Cu replacing W at the (211) twin in C11b-structured WSi2, most stable solute configuration, Γ = 1/0.85 atoms/nm²; r2SCAN meta-GGA; shortest Cu-Si distance from the solute: 2.45 Å; shortest Cu-W distance from the solute: 2.88 Å; Bader charge of the Cu solute: -0.04 e; Voronoi volume of the Cu solute: 14.7 Å³
Cu replacing Si at the coincidence-lattice interface between Si-terminated CoSi2(111) and Ta-terminated TaN(0001) in the WC structure, minimum-energy site, areal solute density 1/0.86 nm⁻², commensurate 7:12 surface cells, θ = 10.9°, ε(TaN) = -2.2%, -2.2%; r2SCAN meta-GGA (remark: an idealized interface, with no sites tried inside the TaN); shortest Cu-Si distance from the solute: 2.27 Å; shortest Cu-Co distance from the solute: 2.40 Å; Bader charge of the Cu solute: -0.05 e; Voronoi volume of the Cu solute: 13.1 Å³
Cu substituting for Si at the Σ5 (310)[001] symmetric tilt grain boundary in fluorite NiSi2, most stable solute configuration, Γ = 1/0.92 atoms/nm²; r2SCAN meta-GGA; shortest Cu-Si distance from the solute: 2.43 Å; shortest Cu-Ni distance from the solute: 2.45 Å; Bader charge of the Cu solute: 0.05 e; Voronoi volume of the Cu solute: 14.6 Å³
Cu substituting for Si at the Σ5 (310)[001] symmetric tilt grain boundary in diamond-cubic Si, most stable site, charge 0, one solute atom per 0.94 nm²; r2SCAN meta-GGA; shortest Cu-Si distance from the solute: 2.30 Å; Bader charge of the Cu solute: -0.35 e; Hirshfeld magnetic moment of the Cu solute: 0.16 μB; Voronoi volume of the Cu solute: 20.2 Å³
substitutional Cu on Co sites at the Σ11 (113)[1-10] symmetric tilt grain boundary of fluorite-type CoSi2, most stable solute configuration, Γ = 1/0.94 atoms/nm²; r2SCAN meta-GGA; shortest Cu-Si distance from the solute: 2.34 Å; shortest Cu-Co distance from the solute: 2.65 Å; Voronoi volume of the Cu solute: 12.2 Å³
Cu replacing Mo at the (211) twin in C11b-structured MoSi2, most stable solute configuration, Γ = 1/0.85 atoms/nm²; r2SCAN meta-GGA; shortest Cu-Si distance from the solute: 2.44 Å; shortest Cu-Mo distance from the solute: 2.93 Å; Bader charge of the Cu solute: -0.06 e; Voronoi volume of the Cu solute: 14.7 Å³